formula; symmetry; method; result
Sn4NiFe; P4/mcc, #124; r2SCAN with spin–orbit coupling; "MCA constant -0.20 MJ/m³; magneto-crystalline anisotropy energy E_MCA -0.14 meV per magnetic atom"
MoCr3Ga2C2; P3m1; r2SCAN with spin–orbit coupling; "MCA constant -0.16 MJ/m³; magneto-crystalline anisotropy energy E_MCA -0.032 meV per magnetic atom"
CoFe3; P4/nmm, #129; r2SCAN with spin–orbit coupling; "MCA constant -0.0066 MJ/m³; magneto-crystalline anisotropy energy E_MCA -0.0005 meV per magnetic atom"
PtIr6Co; C2/m, #12; r2SCAN with spin–orbit coupling; "MCA constant 1.39 MJ/m³; magneto-crystalline anisotropy energy E_MCA 0.97 meV per magnetic atom; magnetocrystalline anisotropy field μ₀H_A 13 T; magnetic hardness parameter κ 5.06"
AlMnSc; Amm2, #38; r2SCAN with spin–orbit coupling; "MCA constant 0.13 MJ/m³; magneto-crystalline anisotropy energy E_MCA 0.043 meV per magnetic atom; magnetocrystalline anisotropy field μ₀H_A 1.0 T; magnetic hardness parameter κ 1.28"
Fe4Y3B4C3; I4/mmm, #139; r2SCAN with spin–orbit coupling; "MCA constant -0.72 MJ/m³; magneto-crystalline anisotropy energy E_MCA -0.19 meV per magnetic atom"
ZnNi5; C2/m, #12; r2SCAN with spin–orbit coupling; "MCA constant 0.038 MJ/m³; magneto-crystalline anisotropy energy E_MCA 0.0031 meV per magnetic atom"
Ta2NbCo9; R-3m; r2SCAN with spin–orbit coupling; "MCA constant 0.35 MJ/m³; magneto-crystalline anisotropy energy E_MCA 0.034 meV per magnetic atom; magnetocrystalline anisotropy field μ₀H_A 1.9 T; magnetic hardness parameter κ 1.45; BH_max limit 41 kJ/m³"